[r2SCANh] orthorhombic Cr₁₁Si₂₄As in F222, orthorhombic: E_form = 0.1 eV/atom
[r2SCAN] PuFeAl4 in Pmma, (001) surface: E_surf = 1.4 J/m2
[r2SCAN+rVV10] trigonal Ta₄Sr₅O₁₅ in P3̄m1, trigonal, (011̄3) surface plane: E_surf = 1.2 J/m2
[a hydrogen-like model (on r2SCAN+rVV10's band mass)] orthorhombic GaZn₂O₂N in Cmc2₁, orthorhombic, F replacing O (remark: a hydrogen-like estimate): deepest defect level from the nearest band edge (HSE06) = 0.03 eV, E_C − E_D of the dopant (HSE06) = 0.03 eV
[the study of adsorption in HSE06 (starting from r2SCAN's structures)] orthorhombic Ta₂SrO₄ in Pbcm, orthorhombic, (010) surface plane (remark: at this coverage): adsorption energy E_ads of H at the HSE06 level = 0.16 eV
[r2SCAN] monoclinic Ti₅Te₈ in C2/m, monoclinic: bulk modulus K = 47 GPa
[r2SCAN] monoclinic Al₂W₃GeSi₃ in C2, monoclinic: density = 9.93 g/cc, energy above the lowest-energy combination of other phases = 34 meV atom⁻¹, cohesive energy (E_coh) = 5.63 eV/atom, density of states at the Fermi level = 0.40 per eV per atom
[r2SCAN] triclinic RuZn₁₆Si₁₅O₄₈ in P1, triclinic: V/N = 11 Å^3/atom